When the (10-11) surface of La2Pd6In (space group P-3m1) (3.9 Å film) is calculated with PBEsol, the specific surface energy is 1.21 J m⁻².
When neutral titanium on the iron site (TiFe) in AlGaRh$_2$Fe$_2$Ti$_2$ (space group P$\bar{4}$m2) (supercell of 32 atoms) is calculated with LDA (remark: doubtful: the moment doesn't fit the electron count, so bands are partly filled on this k-mesh), the total magnetic moment per cell is 2.222 Bohr magnetons and the max. atomic spin moment m$_s$ is 0.818 Bohr magnetons.